Computed values

compound  symmetry  system  theory  remark  result
wurtzite GaN  P63mc  F on N's site next to interstitial H, net spin 0 μB at charge +3 and 1 μB at charge +2  DD-r²SCAN  one charge is never the lowest (negative U); the pair isn't bound at some charges; one vibration describes it poorly; from an extrapolated curve; such barriers missed their lab check, and real ones can be far lower  classical capture barrier from the configuration-coordinate curves (electron capture at charge +3) 0.01 eV; Marcus capture barrier (electron capture at charge +3) 0.02 eV; Marcus capture barrier (hole capture at charge +2) 0.54 eV
monoclinic ZrO₂  P2₁/c, #14  strontium dopant on a zirconium site, total spin moment of 0 μB in the 0 charge state and 1 μB in the -1 charge state, with a metastable structure in the 0 charge state  HISS  one charge is never the lowest (negative U); the carrier changes its orbital on the way; the host also self-traps holes; such barriers missed their lab check, and real ones can be far lower  classical capture barrier from the configuration-coordinate curves (hole capture at charge -1) 0.20 eV
monoclinic HfO₂  P2₁/c, #14  defect pair of a niobium dopant on a hafnium site and a hydrogen interstitial, μ_tot(q = 0) = 0 μB, μ_tot(q = -1) = 1 μB  HISS  such barriers missed their lab check, and real ones can be far lower  classical capture barrier from the configuration-coordinate curves (electron capture at charge 0) 0.20 eV; Marcus capture barrier (electron capture at charge 0) 0.19 eV
corundum (Al₂O₃)  -  molybdenum dopant on an aluminum site, μ_tot(q = +1) = 2 μB, μ_tot(q = 0) = 3 μB  HSE  such barriers missed their lab check, and real ones can be far lower  classical capture barrier from the configuration-coordinate curves (hole capture at charge 0) 1.35 eV; Marcus capture barrier (hole capture at charge 0) 1.25 eV
diamond cubic Si  Fd-3m  interstitial N next to interstitial O, net spin 1 μB at charge 0 and 0 μB at charge -1  HISS  one charge is never the lowest (negative U); such barriers missed their lab check, and real ones can be far lower  classical capture barrier from the configuration-coordinate curves (electron capture at charge 0) 0.03 eV; Marcus capture barrier (electron capture at charge 0) 0.03 eV; Marcus capture barrier (hole capture at charge -1) 1.25 eV
β-Ga₂O₃  -  defect pair of a nitrogen dopant on an oxygen site and the oxygen vacancy, on O bonded to 4 Ga at 2.01 Å on average and O bonded to 3 Ga at 1.87 Å on average, magnetization 1 μB per cell at charge 0 and 0 μB per cell at charge -1, not the lowest-energy form at charge 0  DD-r²SCAN  one charge is never the lowest (negative U); the host also self-traps holes; from an extrapolated curve; such barriers missed their lab check, and real ones can be far lower  classical capture barrier from the configuration-coordinate curves (hole capture at charge -1) 0.93 eV
HfZrO4  Pc  vacancy of O next to interstitial H, on the O site with 1 Hf + 2 Zr neighbours at a mean 2.11 Å, net spin 1 μB at charge -2 and 0 μB at charge -3  DD-r²SCAN  such barriers missed their lab check, and real ones can be far lower  classical capture barrier from the configuration-coordinate curves (electron capture at charge -2) 0.06 eV; Marcus capture barrier (electron capture at charge -2) 0.06 eV
4H-SiC  -  defect pair of a silicon-on-carbon antisite defect and a hydrogen interstitial, at the h site of C, total magnetic moment 0 μ_B for q = +1 and 1 μ_B for q = 0, metastable configuration for q = +1  r²SCAN  one charge is never the lowest (negative U); one vibration describes it poorly; from an extrapolated curve; such barriers missed their lab check, and real ones can be far lower  classical capture barrier from the configuration-coordinate curves (electron capture at charge +1) 0.08 eV; Marcus capture barrier (electron capture at charge +1) 0.01 eV; Marcus capture barrier (hole capture at charge 0) 0.04 eV
c-In₂O₃  -  calcium dopant on an indium site, In site, CN = 6 (O), d_avg = 2.18 Å, M = 2 μB (q = +1), 1 μB (q = 0)  DD-r²SCAN  the same atoms are lower as another defect; the host also self-traps holes; from an extrapolated curve; such barriers missed their lab check, and real ones can be far lower  classical capture barrier from the configuration-coordinate curves (hole capture at charge 0) 0.00 eV; Marcus capture barrier (hole capture at charge 0) 0.02 eV
beta-Si₃N₄  P6₃/m, #176  defect pair of a carbon dopant on a silicon site and a titanium dopant on a silicon site, total spin moment of 0 μB in the -2 charge state and 1 μB in the -3 charge state, with a metastable structure in the -3 charge state  HSE  the spin is unsure; such barriers missed their lab check, and real ones can be far lower  classical capture barrier from the configuration-coordinate curves (electron capture at charge -2) 0.00 eV; Marcus capture barrier (electron capture at charge -2) 0.00 eV
α-quartz SiO₂  -  defect pair of an aluminum dopant on a silicon site and the oxygen vacancy, μ_tot(q = 0) = 1 μB, μ_tot(q = -1) = 0 μB  HSE  one charge is never the lowest (negative U); such barriers missed their lab check, and real ones can be far lower  classical capture barrier from the configuration-coordinate curves (electron capture at charge 0) 0.53 eV; Marcus capture barrier (electron capture at charge 0) 0.68 eV; classical capture barrier from the configuration-coordinate curves (hole capture at charge -1) 0.98 eV; Marcus capture barrier (hole capture at charge -1) 0.34 eV
rhombohedral LaAlO₃  -  nitrogen dopant on an oxygen site, total spin moment of 0 μB in the +3 charge state and 1 μB in the +2 charge state, with a metastable structure in the +2 charge state  DD-r²SCAN  it has rearranged away from the named sites; one charge is never the lowest (negative U); from an extrapolated curve; such barriers missed their lab check, and real ones can be far lower  classical capture barrier from the configuration-coordinate curves (electron capture at charge +3) 0.00 eV; Marcus capture barrier (electron capture at charge +3) 0.00 eV; Marcus capture barrier (hole capture at charge +2) 2.26 eV
InGaZnO₄  P2/m, #10  defect pair of a zinc-on-gallium antisite defect and the gallium vacancy, ordered cations, spin moment of 3 μB in the +1 charge state and 2 μB in the 0 charge state, with the +1 state in a metastable geometry  DD-r²SCAN  the same atoms are lower as another defect; from an extrapolated curve; such barriers missed their lab check, and real ones can be far lower  classical capture barrier from the configuration-coordinate curves (electron capture at charge +1) 0.56 eV; Marcus capture barrier (electron capture at charge +1) 0.77 eV; classical capture barrier from the configuration-coordinate curves (hole capture at charge 0) 0.00 eV; Marcus capture barrier (hole capture at charge 0) 0.00 eV
anatase (TiO₂)  -  aluminum dopant on a titanium site, μ_tot(q = +1) = 2 μB, μ_tot(q = 0) = 1 μB  r²SCAN  the same atoms are lower as another defect; one charge would lose its carrier to a band; the host also self-traps holes; from an extrapolated curve; such barriers missed their lab check, and real ones can be far lower  classical capture barrier from the configuration-coordinate curves (hole capture at charge 0) 0.19 eV; Marcus capture barrier (hole capture at charge 0) 0.20 eV
ZnO  -  arsenic dopant on an oxygen site, μ_tot(q = +3) = 0 μB, μ_tot(q = +2) = 1 μB  HSE  it has rearranged away from the named sites; the same atoms are lower as another defect; a lower electronic state was found; one charge is never the lowest (negative U); one vibration describes it poorly; such barriers missed their lab check, and real ones can be far lower  classical capture barrier from the configuration-coordinate curves (hole capture at charge +2) 0.31 eV
MgO  -  germanium dopant on a magnesium site, μ_tot(q = +2) = 0 μB, μ_tot(q = +1) = 1 μB  DD-r²SCAN  one charge is never the lowest (negative U); such barriers missed their lab check, and real ones can be far lower  classical capture barrier from the configuration-coordinate curves (hole capture at charge +1) 1.86 eV